Simulation summary

alpha-AgF2(001) slab (Pbca), outermost layer F, subsurface Ag, from the bulk band edges; r2SCAN; electron affinity χ: 6.72 eV
parawollastonite (CaSiO3), (100) facet, outermost layer O, subsurface Si, 2 O and O, from the bulk band edges; HSE06; electron affinity χ: 2.46 eV
K4Ge(P2S6)2(110) slab (C2/c), outermost layer S, subsurface K and 2 S, from the bulk band edges; HSE06; electron affinity χ: 2.81 eV
SrGa2(P2O7)2 (P-1), (001) surface, ending in half a plane of SrGa over O, from the bulk band edges; r2SCAN; electron affinity χ: 0.50 eV
Ba4Zr3TiO12 (P4/mmm), (101) surface, ending in O (out of ZrO2) over Ba (out of BaO), O (out of TiO2), Ba (out of BaO) and ZrO2, from the bulk band edges; HSE06; electron affinity χ: 1.82 eV
CdZnSe2 (P-4m2), (001) surface, ending in half a plane of Cd over Se, from the bulk band edges; HSE06; electron affinity χ: 3.90 eV
BaAg2MnV2O8 (P-3), (0001) surface, ending in half a plane of Ba over O, from the bulk band edges; r2SCAN+U; electron affinity χ: 1.97 eV
CaVO3(001) slab (P-1), outermost layer Ca, subsurface 3 O, from the bulk band edges; HSE06; electron affinity χ: 1.12 eV